At the PBEsol+DMFT level, Mo3GaB3 (Imm2) shows a largest long-lived d-shell local moment in the paramagnetic state of 0.094 μB, a maximum equal-time d-shell moment of 1.727 μB and a quasiparticle mass enhancement factor m*/mb of 1.087.

According to r²SCAN, tetragonal BaCrNiAs2 (No. 119) (remark: doubtful) has a density of states within about 0.4 eV of the Fermi energy of 0.392 states/eV per atom, a spin polarization near the Fermi level of 82.82 % and a largest on-site spin moment of 2.874 μB.

At the LDA level, a slab model of the (11-20) surface of BaAlSnH (slab thickness of about 11 Å, surface indexed in the ordered cell) shows an E_vac − E_VBM of 4.04 eV.

According to r2SCAN+rVV10, a neutral W-on-Ta antisite (6-fold site) in TaWS3Te (P1) (24-atom cell) has an average outward displacement of the defect's nearest neighbors of -0.029 angstrom and a largest displacement of a host atom of 0.034 angstrom.

According to r²SCAN, V substituting for Sn in BaCu2SnSe4 (Ama2) (1 in 4) has a substitution energy of -0.71 eV.

According to PET-OMat-S (machine-learned potential), a neutral nitrogen vacancy in trigonal Y4CNS2 (No. 164) (supercell size: 32 atoms, reference: pure elements) has an E_form of 4.29 eV.

At the rVV10 level, a neutral tellurium-on-platinum antisite defect (next to 3 Se and 3 Te) in trigonal PtSeTe (No. 164) (supercell size: 36 atoms, reference: pure elements) shows an E_form of 1.56 eV.

According to PET-OMat-S (machine-learned potential), a copper-on-gallium substitution in tetragonal LaRh2GaGe (No. 107) (1 of 5 replaced) has a substitution energy of 1.27 eV.

At the vdW-DF3-opt2 level, a tungsten-on-tantalum substitution in hexagonal Ta2N (No. 162) (1 of 18 replaced) shows a density of states within about 0.4 eV of the Fermi energy of 0.412 states/eV per atom.

According to mBEEF, a neutral lutetium vacancy in monoclinic Lu2AlNbO7 (No. 8) (33-atom simulation cell) has a total magnetic moment per cell of 3 μB and a largest on-site spin moment of 0.711 μB.

According to PET-OMat-S (machine-learned potential), trigonal Ni2AgIn (No. 164) (remark: without LO-TO splitting) has a top zone-centre optical mode of 267 cm-1.

At the GGA-PBEsol level, orthorhombic CrIr3 (No. 59) shows a density of states within about 0.2 eV of the Fermi energy of 0.887 states/eV per atom, an arithmetic mean of the Voigt and Reuss shear moduli of 202.5 GPa, a Hill Young's modulus EH of 513.1 GPa, an isotropic Poisson ratio (VRH) of 0.267, a polycrystalline longitudinal elastic wave velocity vl of 5.706 km/s and a transverse elastic wave velocity in the polycrystal of 3.217 km/s.

At the MS1 level, ScHfAg4 (P4/mmm) shows a density of states within about 0.2 eV of the Fermi energy of 0.408 states/eV per atom.

According to PBEsol+D3(BJ), tetragonal BaLiCuAs2 (No. 129) has a density of states within about 0.4 eV of the Fermi energy of 0.393 states/eV per atom.

At the HSE level, rhombohedral ordered Mg0.2Cd0.2Zn0.6Te(11-20) surface (No. 160) (d_slab = 4.4 Å) shows a theoretical band gap of 3.18 eV.

According to r²SCAN, Pb2CdSeTe2 (C2/m) has an enthalpy of formation of -0.52 eV/atom.

According to SOGGA, a neutral platinum vacancy (5-fold site) in tetragonal Zr2Pt3NiSi4 (No. 115) (supercell size: 40 atoms, reference: pure elements) (remark: doubtful: it includes the strain energy of another functional's geometry) has an E_form of 3.59 eV.

According to SevenNet-0 (machine-learned potential), rhombohedral RuTlF6 (No. 166) has an enthalpy of formation of -1.81 eV/atom.

At the GGA-PBEsol level, orthorhombic ScCoRhSn (No. 47) shows a bulk modulus B of 156 GPa.

According to HSE, the (100) surface of Rb4KF5 (I4/mmm) (3.9 Å film) has an average nearest-neighbor distance of 2.584 angstrom, a film thickness t from the outermost nuclear positions of 2.169 angstrom and a minimum interatomic distance of 2.496 angstrom.

At the PET-OMAD-S (machine-learned potential) level, La6C2N (C2/m) shows an arithmetic mean of the Voigt and Reuss shear moduli of 14.77 GPa, a Hill Young's modulus EH of 40.60 GPa, an isotropic Poisson ratio (VRH) of 0.375, a polycrystalline longitudinal elastic wave velocity vl of 3.424 km/s, a transverse elastic wave velocity in the polycrystal of 1.532 km/s and a Debye temperature (elastic) of 174.7 K.

According to r2SCAN+SOC, a neutral Zr interstitial in LaY14Zr (P4/mmm) (32-atom cell, from the pure elements) (remark: doubtful: it includes the strain energy of another functional's geometry) has an E_form of 1.72 eV.

At the CHGNet 0.3.0+D3(BJ) (machine-learned potential) level, trigonal RbFeO6I (No. 149) shows an elastic stiffness coefficient c44 of 12.69 GPa, an isotropic Poisson ratio (VRH) of 0.400, a polycrystalline longitudinal elastic wave velocity vl of 3.687 km/s, a transverse elastic wave velocity in the polycrystal of 1.506 km/s and a Debye temperature (elastic) of 202.1 K.

According to r²SCAN, a manganese-on-copper substitution (site 1 of 4) in trigonal PdAu2Cu4Sn5 (No. 156) (1 of 12 replaced) has a lattice parameter along the a axis of 4.171 angstrom, a length of lattice vector c of 15.51 angstrom, a mean distance between the dopant and its 8 nearest neighbours of 2.721 angstrom and an atomic volume change ΔΩ/Ω0 of 0.700 %.